Computed values

compound; space group; functional; 400–700 nm absorption cross section per volume of a sphere in water in the small-particle limit [μm²/μm³]; 700–1350 nm absorption cross section per volume of a sphere in water in the small-particle limit [μm²/μm³]
MgIn4Ga; C2/m; r2SCAN; 3.5; 0.94
ScMg2Ru; Immm; r2SCAN; 12; 3.6
Ag4Te; I4/m; r2SCAN; 17; 5.6
Cu13Ge3MoS16; P-43n; r2SCAN; 14; 3.4